Calculations on Sr3NiO (space group Pm-3m) with PET-OMat-S (machine-learned potential) yield a compression modulus of 34 GPa.
Calculations on C8H14O6Se2 (space group P-1, No. 2) with rVV10 yield a compression modulus of 18 GPa.
Calculations on MoIrCo (space group P2_1/m, No. 11) with MACE-MPA-0 (machine-learned potential) yield a compression modulus of 278 GPa.
Calculations on Ta8Nb2CrMo (space group I4/mmm, No. 139) with SevenNet-0 (machine-learned potential) yield a compression modulus of 206 GPa.